- pristine (1̄11) facet of m-HfO₂, one impact of a neutral 50 eV Kr atom, incidence ⊥ surface, O 0.80 Å off the incident axis at depth 1.2 Å, Hf 1.59 Å off it at depth 1.2 Å, slab T = 0 K, depth from the top host atom (+ below, − above): r2SCAN molecular dynamics (remark: one trajectory, not a mean) gain in potential energy (at 534.1 fs) 16.27 eV
- initially clean Mo(100) surface with F at a coverage of 7.6 × 10¹⁴ cm⁻², recoil ejection of MoF from the surface, MoF with its shared ligands kicked outward normal to the surface, its Mo bonded to 9 surface Mo and 1 surface F atoms, its F atoms making 1 bonds to surface Mo, Mo 1.52 Å under the uppermost atom, 0.79 nm², 0 K, one run at 8.575 eV recoil: r2SCAN molecular dynamics gain in potential energy (at 165.95 fs) 6.54 eV, gain in potential energy (at 201.91 fs) 7.09 eV, gain in potential energy (at 244.41 fs) 6.85 eV
- pristine TiN(100) after an uptake of 2.8 H atoms nm⁻², recoil ejection of TiH from the surface, single 8.873 eV recoil event, entire TiH fragment knocked perpendicularly away from the surface, initially held by 5 Ti–N bonds with its Ti atom 1.74 Å lower than the highest atom, lateral cell area 0.71 nm², 0 K: r2SCAN molecular dynamics gain in potential energy (at 125.8 fs) 7.91 eV
- α-cristobalite SiO2(101) with 4.9 single silanols per nm², then modified (added HCl: 4.9 per nm²), recoil ejection of HCl from the surface, kick along the outward normal to the group HCl as a whole, which has no covalent bonds to the surface and whose H lies 0.34 Å below the highest atom, 1.63 nm² cell at 0 K, one trajectory after a recoil of 0.6858 eV: r2SCAN molecular dynamics gain in potential energy (at 28.3 fs) 0.07 eV, gain in potential energy (at 56.8 fs) 0.17 eV, gain in potential energy (at 89.8 fs) 0.25 eV, gain in potential energy (at 128.8 fs) 0.32 eV, gain in potential energy (at 170.8 fs) 0.35 eV, gain in potential energy (at 220.3 fs) 0.38 eV
- Si(100)-(2×1), with one F on each dimer atom, one impact of a neutral 50 eV Ar atom, incident along the normal, aimed at a point 0.1 Å from the highest Si atom, on a line that passes 0.59 Å from F 1.5 Å above the top and 0.10 Å from Si at the top, slab at 0 K, depths below the host's highest atom, negative above it: r2SCAN molecular dynamics (remark: one trajectory, not a mean) gain in potential energy (at 0.8 fs) -0.01 eV, gain in potential energy (at 5 fs) 0.13 eV, gain in potential energy (at 9.2 fs) 1.86 eV, gain in potential energy (at 13.6 fs) 11.10 eV, gain in potential energy (at 16.7 fs) 15.78 eV, gain in potential energy (at 19.1 fs) 12.52 eV